Q: What does HSE06@PBE give for Mg4Ta2O9 [P-3c1] (P-3c1 chemical order, 17% hetero-pairs)?
A: The calculated smallest direct gap is 4.303 eV.

Task: estimate the r²SCAN result for PbZn4S3Te2 [I4/mmm] (on the lattice of PbCd4S3Te2) (remark: doubtful: the result may have an error that comes from the set-up or the analysis).
Answer: mean distance from the Zn site to its 6 nearest neighbours 2.914 Å

Task: estimate the r²SCAN result for antimony(III) sulfide [R-3c] (at 1 gigapascals).
Answer: onset of strong absorption (10 per μm) 1.861 eV, reflectance at 589 nm 40.69 %, refractive index at 589 nm 4.370, extinction coefficient at 589 nm 0.797, refractive index at 193 nm 1.107 and extinction coefficient at 193 nm 1.742
Measurements on Sb2S3 (amorphous) at ambient pressure find a refractive index of 3.148 (at 633 nm, ellipsometry).

Q: What does r²SCAN give for Pt3SiGe4 [Pm]?
A: The mean distance from the Si site to its 10 nearest neighbours is 2.972 Å.